DFT results

At the DFT-HSE06 level, a (010)-oriented surface of Ca3Pd4Sn2 (space group C2/m) (9.0 Å thick film) (remark: doubtful: it includes the strain energy of another functional's geometry) shows a surface energy of 1.01 J m-2. According to r2SCAN+rVV10, a (100)-oriented surface of Ba2SnBi2 (space group Cmc2_1) (9.4 Å thick film) has a surface energy of 0.60 J m-2. At the DFT-r2SCAN level, a (001)-oriented surface of Sn3Se4 (space group C2/m) (6.2 Å thick film) shows a surface energy of 0.42 J m-2. At the DFT-PBEsol level, the (010) surface of Ag2SiSe3 (space group Cmc21) (10.8 Å film) shows a surface energy of 0.20 J m-2. According to DFT-PBEsol, a (110)-oriented surface of RhPt (space group I4_1/amd) (5.4 Å thick film) has a surface energy of 2.66 J m-2. According to PET-MAD-S 1.6 (machine-learned potential), a (001)-oriented surface of Ca3Au9Sn2 (space group C2/m) (13.4 Å thick film) has a surface energy of 0.95 J m-2. According to DFT-PBEsol, a (100)-oriented surface of Cu2Sb-type manganese aluminum germanide (space group P4/nmm) (5.8 Å thick film) has a surface energy of 1.69 J m-2. According to PET-OMat-S (machine-learned potential), a (001)-oriented surface of Mg8PdAu2 (space group Immm) (6.2 Å thick film) has a surface energy of 0.82 J m-2. At the DFT-r2SCAN level, a (100)-oriented surface of ScAuAg (space group P4/nmm) (5.3 Å thick film) shows a surface energy of 1.64 J m-2. According to DFT-HSE06, a (110)-oriented surface of SrMg3La2 (space group P4/mmm) (8.4 Å thick film) (remark: doubtful: it includes the strain energy of another functional's geometry) has a surface energy of 0.70 J m-2. According to DFT-PBEsol, a (100)-oriented surface of Zr5NbC5 (space group C2/m) (9.8 Å thick film) has a surface energy of 3.75 J m-2. According to DFT-r2SCAN, the (010) surface of BiTaO4 (space group Cm) (3.9 Å film) has a surface energy of 0.60 J m-2. According to optPBE-vdW, the (10-10) surface of LaPdIn (space group P-62m) (19.7 Å film) (remark: doubtful: it includes the strain energy of another functional's geometry) has a surface energy of 1.12 J m-2. At the r2SCAN+SOC level, a (010)-oriented surface of Sr2CaGa2Ge2 (space group Immm) (4.6 Å thick film) (remark: doubtful: it includes the strain energy of another functional's geometry) shows a surface energy of 0.85 J m-2. According to DFT-HSE06, a (10-11)-oriented surface of Ca4Au2Ge (space group R-3m) (8.6 Å thick film) (remark: doubtful: it includes the strain energy of another functional's geometry) has a surface energy of 0.67 J m-2. According to DFT-PBEsol, a (11-20)-oriented surface of TaW2MoP4 (space group P-6m2) (4.8 Å thick film) has a surface energy of 2.50 J m-2. According to PET-OMat-S (machine-learned potential), a (001)-oriented surface of TiCoNi2Si2 (space group P2_1/m) (13.9 Å thick film) has a surface energy of 2.40 J m-2. At the DFT-PBEsol level, the (100) surface of Ag2CuInSe4 (space group I-42m) (14.2 Å film) shows a surface energy of 0.33 J m-2. At the PET-OMAD-S (machine-learned potential) level, a (10-10)-oriented surface of AgSb3 (space group R-3m) (12.1 Å thick film) shows a surface energy of 0.51 J m-2. At the DFT-PBEsol level, the (100) surface of Y2ZrAs3 (space group I4/mmm) (8.0 Å film) shows a surface energy of 1.41 J m-2. According to DFT-HSE06, a (100)-oriented surface of Cd2Hg2ZnSe5 (space group I-4m2) (4.2 Å thick film) has a surface energy of 0.19 J m-2. At the PET-OMat-S (machine-learned potential) level, a (10-11)-oriented surface of Mn3Ga4 (space group R-3m) (7.1 Å thick film) shows a surface energy of 1.28 J m-2. At the DFT-PBEsol level, the (0001) surface of D019 WIr3 (space group P63/mmc) (8.8 Å film) shows a surface energy of 3.00 J m-2. At the DFT (LDA) level, a (100)-oriented surface of CsCuSe (space group Cmcm) (10.9 Å thick film) (remark: doubtful: it includes the strain energy of another functional's geometry) shows a surface energy of 0.30 J m-2.